Q: What does DFT (r2SCAN) give for NiSi [Pmmn]?
A: The DOS within ~0.2 eV of EF is 0.258 states/eV per atom and the mean magnitude of the group velocity on the Fermi surface is 6.173 10⁵ m/s.

Task: estimate the r2SCAN+rVV10 result for rhombohedral titanium(IV) selenide (TiSe2) [R-3m].
Answer: DOS within ~0.2 eV of EF 0.222 states/eV per atom and mean magnitude of the group velocity on the Fermi surface 3.491 10⁵ m/s

Q: What does DFT (LDA) give for orthorhombic niobium nickel silicide NbNiSi3 [Cmmm] (ε_[001] = -0.8%, uniaxial)?
A: The DOS within ~0.2 eV of EF is 0.512 states/eV per atom.

Task: estimate the r2SCAN-L result for tetragonal Fe-Al compound Fe8Al [I4/mmm].
Answer: DOS within ~0.2 eV of EF 0.893 states/eV per atom, spin polarization P close to the Fermi level -0.52 % and largest local magnetic moment (spin contribution) 2.252 μ_B

Q: What does hybrid DFT (HSE06) give for TaMoRh8 [Cmmm] (+1% biaxial strain in the (001) plane)?
A: The DOS within ~0.2 eV of EF is 0.669 states/eV per atom, the strain energy Es is 3.345 meV per atom and the mean in-plane stress (negative in compression) is 3.778 GPa.

Task: estimate the rMS-RPBEl result for hexagonal Ti-Sn compound Ti2Sn [P63/mmc] (ε_[11-20] = +1.5%, uniaxial).
Answer: DOS within ~0.2 eV of EF 0.546 states/eV per atom

Task: estimate the PBEsol+D3(BJ) result for trigonal In-Pb compound In2Pb7 [P-31m] (in the unit cell of In2Sn7).
Answer: DOS within ~0.2 eV of EF 0.406 states/eV per atom

Q: What does optPBE-vdW give for Na2ScTiS4 [P2/m] (remark: doubtful)?
A: The DOS within ~0.2 eV of EF is 0.447 states/eV per atom.

Task: estimate the DFT (r2SCAN) result for orthorhombic Zr-Ta-Mo compound ZrTaMo4 [Cmmm] ([010]–[001] shear strain: +2.4%).
Answer: DOS within ~0.2 eV of EF 0.515 states/eV per atom, strain energy Es 2.564 meV per atom and shear stress component 1.977 GPa

Q: What does optB88-vdW give for rhombohedral ordered Sn0.25Ge0.75 [R3m] (at 0.5 gigapascals)?
A: The DOS within ~0.2 eV of EF is 0.053 states/eV per atom.

Task: estimate the DFT (r2SCAN) result for tetragonal La2In2Ge2O [I4/mmm] (in the unit cell of La2Y2Ge2O).
Answer: DOS within ~0.2 eV of EF 0.466 states/eV per atom, GH 32.22 GPa, polycrystalline Young's modulus (Hill) 80.66 GPa, C11 114.2 GPa, C12 44.81 GPa and C13 20.15 GPa

Task: estimate the DFT-PBEsol result for tetragonal Fe-Pt compound FePt5 [P4/mmm].
Answer: DOS within ~0.2 eV of EF 1.349 states/eV per atom, spin polarization P close to the Fermi level 6.07 %, largest local magnetic moment (spin contribution) 2.880 μ_B and orbital moment of the most magnetic element 0.060 μ_B